Computed values

Ca4TiRuO8 (Cmmm)
functional: DFT-r2SCAN
magnetization M: 0.14 μB per atom

C18H10Cl2N2O4 (P21/c), at 4.5 GPa
functional: r2SCAN+D3(BJ)
lattice parameter along the a axis: 11.86 Å
b: 3.360 Å
lattice parameter c: 17.07 Å
volumetric mass density: 2.099 g/cm3
mean nearest-neighbor separation: 1.200 Å
shortest bond length from C to its first coordination sphere: 1.074 Å

Sr2Ti2Sb2OF2 (I4/mmm)
functional: DFT-r2SCAN
average volume per atom: 19.7 Å^3/atom

HfPdFeGa (F-43m)
functional: SCAN
remark: not the ground state; doubtful: it includes the strain energy of another functional's geometry
formation energy from the elements: -0.54 eV/atom

rhombohedral Hg4Se3Te (R3m), +2% biaxial strain parallel to (0001)
functional: Stillinger-Weber (force field)
average volume per atom: 30.1 Å^3/atom

orthorhombic SrH2F4 (Fddd), at the lattice parameters of CaH2F4
functional: DFT-PBEsol
calculated minimum direct band gap: 8.069 eV

orthorhombic Na2NiS2 (Ibam)
functional: PBEsol+DMFT
remark: not the ground state
maximum dynamically screened moment of a d shell in the paramagnetic state: 0.426 μB
maximum equal-time d-shell moment: 1.115 μB
mass enhancement m*/m: 1.575

Zn2Cd2S2SeTe (Aem2)
functional: GAM
median optical excitation energy: 4.739 eV
energy relative to the C2 ordering: 7.553 meV per atom

Ba2Ru3O8 (C2/m)
functional: DFT-r2SCAN
shortest bond length from O to its first coordination sphere: 1.952 Å
maximum first-shell O–neighbour separation r_max: 2.117 Å

Rh2Ni3 (Immm), +1.5% biaxial strain in the (001) plane
functional: DFT-PBEsol
maximum first-shell Ni–neighbour separation r_max: 2.640 Å
εzz (z normal to the (001) plane): -1.173 %

cubic CaIn (Pm-3m), at the lattice parameters of CaLi
functional: DFT (LDA)
density of states within about 0.2 eV of the Fermi energy: 0.510 states/eV per atom
average band velocity magnitude at EF: 8.566 10⁵ m/s
Voigt–Reuss–Hill shear modulus: 17.36 GPa
Hill Young's modulus EH: 42.79 GPa
elastic stiffness coefficient c11: 36.53 GPa
elastic stiffness coefficient c12: 21.68 GPa

TiCo2Al5 (P2/m)
functional: r2SCAN+rVV10
calculated bandgap energy: 0.00 eV